DFT results

With AM05, we obtain for TiAu4 in I4/m a volume of 16.4 Å³/atom.

With HSEsol, we obtain for NbTiSr$_2$O$_6$ in I4/m a calculated band gap of 0.00 eV.